1. freestanding (100)-oriented antipolar Pbca Hf0.5Zr0.5O2 thin film with a thickness of 6 cation layers, (hkl) relative to a 10.0 Å × 5.2 Å × 5.1 Å cell, planes alternately Hf and Zr, 3 O → 2 N, 1 times per face per 27 Å² cell: r²SCAN+rVV10 (remark: not checked against measurements) polar displacement of the cations relative to the anions in the film's middle (in-plane magnitude) 0.024 Å, polar displacement of the cations relative to the anions in the film's middle (out-of-plane magnitude) 0.003 Å